First-principles data

Compound; Symmetry; System; Functional; Remark; Result
PtRh; R-3m, no. 166; -; r²SCAN; -; "electronic density of states near the Fermi level (within about 0.2 eV) 1.652 states/eV per atom; Fermi velocity averaged over the Fermi surface 4.327 10⁵ m/s"
Ba2RuRhSn2; P-4m2, no. 115; -; GGA-PBEsol; without LO-TO splitting; top zone-centre optical mode 210 cm-1
TaC; Cmcm, no. 63; fixed TaB cell; DFT-LDA; -; "electronic density of states near the Fermi level (within about 0.2 eV) 0.496 states/eV per atom; Fermi velocity averaged over the Fermi surface 6.510 10⁵ m/s"
LaBiAl2O6; R3, no. 146; +2% equibiaxial strain in (0001); r²SCAN; -; average volume per atom 11.3 Å³/atom
Ti6GaN; R-3; -; r²SCAN; -; resistivity ρ at 300 K 85.9 μΩ cm
Zr2AlN; R3m; -; HSE; -; "electronic density of states near the Fermi level (within about 0.2 eV) 0.322 states/eV per atom; Fermi velocity averaged over the Fermi surface 5.468 10⁵ m/s"
SrCaLa4In2N2; I4/mmm; -; r2SCAN+SOC; -; electronic density of states near the Fermi level (within about 0.2 eV) 0.405 states/eV per atom
InGaBAlP4; Pm, no. 6; -; HSE; -; enthalpy of formation -0.27 eV per atom
TiSi2C3; P3m1, no. 156; P = 15 GPa; r²SCAN; -; computed bandgap energy 1.24 eV
SnGe3Si; Imm2; -; HSE; -; computed lowest direct band-gap energy E_dir 0.403 eV
Zr4CN3; R-3m, no. 166; P = 3 GPa; vdW-DF3-opt1; -; computed bandgap energy 0.00 eV
WSi5C6; P3m1, no. 156; -; MS-B86bl; -; enthalpy of formation -0.05 eV per atom
RbLaF4; P4/mmm, no. 123; -; r²SCAN; -; m_e* 3.23 m_0
Si2CGe; P3m1, no. 156; -; AM05; -; "electronic density of states near the Fermi level (within about 0.2 eV) 0.266 states/eV per atom; Fermi velocity averaged over the Fermi surface 5.581 10⁵ m/s; Drude plasma energy ħω_p averaged over directions 4.052 eV; in-plane Drude plasma frequency 4.616 eV; Drude ħω_p (c-axis component) 2.578 eV; (ρλ)_avg over directions 18.75 10⁻¹⁶ Ω m²"
ordered SnMoS0.5Se3.5; P3m1, no. 156; -; HSE; doubtful: it includes the strain energy of another functional's geometry; enthalpy of formation -0.29 eV per atom
ordered Sc3Bi2Se0.5S0.5; C2/m, no. 12; -; SCAN; -; electronic density of states near the Fermi level (within about 0.4 eV) 0.439 states/eV per atom
Sc3Ni2Pt; P-3m1, no. 164; -; GGA-PBEsol; -; "mass per unit volume 7.729 g/cm^3; mean nearest-neighbor separation 2.711 Å; length of lattice vector a 4.487 Å; lattice constant c 5.513 Å; average distance from Ni to its 8 nearest neighbors 2.744 Å; average distance from Pt to its 8 nearest neighbors 2.763 Å"
HfPdGe2; P4/mmm; -; HISS; without LO-TO splitting; top zone-centre optical mode 215 cm-1
SrZn2P2; P-3m1, no. 164; -; PET-OMat-S (machine-learned potential); -; "κ_l,avg (300 K) 6.171 W/(m·K); phonon thermal conductivity perpendicular to the c-axis at 300 K 6.692 W/(m·K); lattice thermal conductivity κ_L along c at 300 K 5.130 W/(m·K); mean κ_lat of the monoisotopic crystal at T = 300 K 6.425 W/(m·K)"
Sn2GePb5; Cmm2, no. 35; +2% equibiaxial strain in (001); HSE03; -; "electronic density of states near the Fermi level (within about 0.2 eV) 0.170 states/eV per atom; ΔE vs. the undeformed cell 4.249 meV per atom; average in-plane stress (tensile positive) 0.859 GPa"
Hf2PtS6; P-3m1, no. 164; +1% [11-20] uniaxial strain; HSE06+D3; -; "computed lowest direct band-gap energy E_dir 2.218 eV; ΔE vs. the undeformed cell 0.998 meV per atom; uniaxial stress (tension positive) 1.536 GPa"
YCuSe2; P2/m, no. 10; fixed YCuS2 cell; HSE; -; computed bandgap energy 1.15 eV
delafossite PdCoO2; R-3m, no. 166; -; PBEsol+DMFT; -; "largest persistent d-electron local moment in the paramagnet 0.058 Bohr magnetons; maximum equal-time d-shell moment 1.031 Bohr magnetons; mass enhancement m*/m 1.224"
MoSbBi; I4/mmm, no. 139; P = 4 GPa; rVV10; -; "length of lattice vector a 3.248 Å; lattice constant c 28.09 Å; mass per unit volume 9.560 g/cm^3; mean nearest-neighbor separation 2.899 Å; d_min(Bi–first shell) 3.082 Å; longest Bi bond length in the first coordination shell 3.248 Å"